## Ir7Sn [Fm-3m]
rev-vdW-DF2 results
shear modulus (Hill average): 173.4 GPa
Young's modulus (Hill average): 439.0 GPa
elastic constant C11: 496.4 GPa
elastic constant C12: 220.3 GPa
Poisson's ratio (Hill average): 0.266
longitudinal speed of sound in a polycrystal: 5.176 km/s